Ru solute at the Σ13(431)[1̄11] symmetric tilt grain boundary of fcc Cu, replacing Cu, 1.02 solute atoms per nm²
functional: DFT-r2SCAN
remark: the functionals differ on the solute's moment
m_Ru, magnetic moment of the Ru solute: 0.68 μB